Computed values

boron nitride (space group F4̄3m), Vac_B-C_B associate, charge state +1, Cs symmetry / RPBE at r²SCAN's lattice / average distance between the defect C atom and 3 neighboring N atoms: 1.493 Å